According to r²SCAN, the Zn3Pt (2 1 3) surface [#139] has an electron work function of 4.47 eV.
At the r²SCAN level, the (0001) surface of Hf2Zr5B4N4 [R-3m] shows an electron work function of 4.58 eV.
At the r2SCAN+rVV10 level, the IrFeTa2GeSb (0 1 0) surface [#31] (spin polarisation off) shows an electron work function of 4.31 eV.
According to r²SCAN, the Sc6Pb2N3S2 (0001) surface [#166] has an electron work function of 4.73 eV.